{"compound": "Ba5Bi2OTe", "space_group": "P4/mmm", "method": "HSE06 with spin–orbit coupling", "undoped a-axis Seebeck coefficient at 300 K [μV/K]": 196, "undoped a-axis Seebeck coefficient at 600 K [μV/K]": 119, "undoped a-axis Seebeck coefficient at 900 K [μV/K]": 82, "Seebeck tensor component Scc at 300 K without doping [μV/K]": -473, "Seebeck tensor component Scc at 600 K without doping [μV/K]": -378, "Seebeck tensor component Scc at 900 K without doping [μV/K]": -275}
{"compound": "Ba2BiInSe5", "space_group": "Cmc21", "method": "r2SCAN with spin–orbit coupling", "undoped a-axis Seebeck coefficient at 600 K [μV/K]": -589, "intrinsic b-axis thermopower at 600 K [μV/K]": -442, "Seebeck tensor component Scc at 600 K without doping [μV/K]": 373}
{"compound": "Sr2CuZn2P3", "space_group": "P63/mmc", "method": "r2SCAN with spin–orbit coupling", "remark": "The undoped crystal's own electrons and holes change the coefficient by 10 μV/K or more up to 10¹⁹ per cm³ at 600 K and up to 10²⁰ at 900 K, and the second set's often at heavier doping and lower temperature too. Those values hang on the gap, and on giving electrons and holes the same relaxation time. r2SCAN usually makes a gap too narrow. HSE06 gives these bands a gap of 0.81 eV", "intrinsic Seebeck coefficient at 600 K [μV/K]": 42, "intrinsic Seebeck coefficient at 900 K [μV/K]": 22}
{"compound": "Ba3Si4P6", "space_group": "P21/m", "method": "r2SCAN with spin–orbit coupling", "remark": "The undoped crystal's own electrons and holes change the coefficient by 10 μV/K or more up to 10¹⁹ per cm³ at 900 K, and the second set's often at heavier doping and lower temperature too. Those values hang on the gap, and on giving electrons and holes the same relaxation time. r2SCAN usually makes a gap too narrow. HSE06 gives these bands a gap of 1.08 eV", "Seebeck coefficient S of the undoped material at 300 K along the principal axis of lowest conductivity [μV/K]": 693}
{"compound": "Bi3InS6", "space_group": "R3m", "method": "HSE06 with spin–orbit coupling", "Seebeck tensor component Scc at 600 K without doping [μV/K]": 712, "Seebeck tensor component Scc at 900 K without doping [μV/K]": 573}
{"compound": "Ca3ZnON2", "space_group": "P4/mmm", "method": "r2SCAN with spin–orbit coupling", "remark": "The undoped crystal's own electrons and holes change the coefficient by 10 μV/K or more up to 10¹⁹ per cm³ at 900 K, and the second set's often at heavier doping and lower temperature too. Those values hang on the gap, and on giving electrons and holes the same relaxation time. r2SCAN usually makes a gap too narrow. HSE06 gives these bands a gap of 1.47 eV", "intrinsic Seebeck coefficient at 900 K [μV/K]": 6}
{"compound": "SrYCuTe3", "space_group": "Cmcm", "method": "r2SCAN with spin–orbit coupling", "remark": "The undoped crystal's own electrons and holes change the coefficient by 10 μV/K or more up to 10¹⁹ per cm³ at 900 K, and the second set's often at heavier doping and lower temperature too. Those values hang on the gap, and on giving electrons and holes the same relaxation time. r2SCAN usually makes a gap too narrow. HSE06 gives these bands a gap of 0.97 eV", "Seebeck tensor component Scc at 300 K without doping [μV/K]": 573}
{"compound": "ordered Bi2Te1.5Se1.5", "space_group": "R3m", "method": "r2SCAN with spin–orbit coupling", "remark": "The undoped crystal's own electrons and holes change the coefficient by 10 μV/K or more up to 10¹⁹ per cm³ at 300 K, up to 10²⁰ at 600 K and up to 10²⁰ at 900 K, and the second set's often at heavier doping and lower temperature too. Those values hang on the gap, and on giving electrons and holes the same relaxation time. r2SCAN usually makes a gap too narrow. HSE06 gives these bands a gap of 0.17 eV", "intrinsic Seebeck coefficient at 300 K [μV/K]": 62, "intrinsic Seebeck coefficient at 600 K [μV/K]": 29, "intrinsic Seebeck coefficient at 900 K [μV/K]": -2}